crystal, system, method, remark, result
vapor-phase SiCl2 insertion into a bond of RhH(CO)4 producing Rh(SiHCl2)(CO)4, -, CCSD(T)//ωB97X-D3(BJ), "the same calculation in ωB97M-V missed its lab check on activation energies; its basis overbinds saddles with such heavy atoms, so the barrier is probably too low", "enthalpy of activation at 298 K (singlet pathway, from separated reactants) 65.3 kJ/mol"
the gas-phase protolysis RhF6 + HN(CH3)2 → Rh(N(CH3)2)F5 + HF, -, ωB97M-V//ωB97X-D3(BJ), this method missed its lab check on activation energies, "Δ‡H at 298 K (quartet path, vs. separated reactants) -139.5 kJ/mol"
bimolecular gas-phase abstraction step CF3 + SiH(CH3)3 → CHF3 + Si(CH3)3, -, ωB97M-V//ωB97X-D3(BJ), this method missed its lab check on activation energies, "Δ‡H at 298 K (doublet PES, referenced to separated reactants) 13.9 kJ/mol"
the gas-phase protolysis Ti(CH3)Cl3 + CH3OH → Ti(CH3O)(CH3)Cl2 + HCl, -, PW6B95-D3(BJ)//ωB97X-D3(BJ), the same calculation in ωB97M-V missed its lab check on activation energies, "enthalpy of activation at 298 K (singlet pathway, from separated reactants) 18.4 kJ/mol"
protonolysis reaction Pt(CH2CHCH2)2(g) + HBr(g) → Pt(CH2CHCH2)Br(g) + CH3CHCH2(g), -, PBE0-D3(BJ)//ωB97X-D3(BJ), the same calculation in ωB97M-V missed its lab check on activation energies, "enthalpy of activation at 298 K (singlet pathway, from separated reactants) 42.5 kJ/mol"
gas-phase ligand exchange MoCp2Cl2 + BH3 → MoHCp2Cl + BH2Cl, -, ωB97M-V//ωB97X-D3(BJ), not checked against measurements, "enthalpy of activation at 298 K (singlet pathway, from separated reactants) 44.3 kJ/mol"
protonolysis reaction Al(C2H5)3(g) + CH3SH(g) → Al(C2H5)2(CH3S)(g) + C2H6(g), -, ωB97M-V//ωB97X-D3(BJ), this method missed its lab check on activation energies, "enthalpy of activation at 298 K (singlet pathway, from separated reactants) 9.2 kJ/mol"
the gas-phase protolysis WH2Cp2 + CH3CH2OH → WH2(CH3CH2O)Cp + CpH, -, PW6B95-D3(BJ)//ωB97X-D3(BJ), "the same calculation in ωB97M-V missed its lab check on activation energies; part of the path wasn't followed, so the barrier may be higher", "enthalpy of activation at 298 K (singlet pathway, from separated reactants) 151.5 kJ/mol"
abstraction reaction Nb(CH3)3Cl2 + H → Nb(CH2)(CH3)2Cl2 + H2 in the gas phase, -, CCSD(T)//ωB97X-D3(BJ), "the same calculation in ωB97M-V missed its lab check on activation energies; its basis overbinds saddles with such heavy atoms, so the barrier is probably too low", "Δ‡H at 298 K (doublet PES, referenced to separated reactants) 25.7 kJ/mol"
the gas-phase protolysis Cu(iPr-amd) + HN(CH3)2 → Cu(N(CH3)2) + HiPr-amd, "HiPr-amd: N,N'-diisopropylacetamidine, iPr-amd: N,N'-diisopropylacetamidinate", ωB97M-V//ωB97X-D3(BJ), this method missed its lab check on activation energies; the saddle lies below the separated products, "enthalpy of activation at 298 K (singlet pathway, from separated reactants) -80.5 kJ/mol"
protonolysis reaction Ta(NH2)2F3(g) + NH3(g) → Ta(NH2)3F2(g) + HF(g), -, CCSD(T)//ωB97X-D3(BJ), "the same calculation in ωB97M-V missed its lab check on activation energies; the saddle lies below the separated products; its basis overbinds saddles with such heavy atoms, so the barrier is probably too low", "enthalpy of activation at 298 K (singlet pathway, from separated reactants) 57.0 kJ/mol"
the gas-phase abstraction Al(CH3)2Cl + Br → Al(CH2)(CH3)Cl + HBr, -, CCSD(T)//ωB97X-D3(BJ), "the same calculation in ωB97M-V missed its lab check on activation energies; the saddle lies below the separated products; its basis overbinds saddles with such heavy atoms, so the barrier is probably too low", "Δ‡H at 298 K (doublet PES, referenced to separated reactants) 30.1 kJ/mol"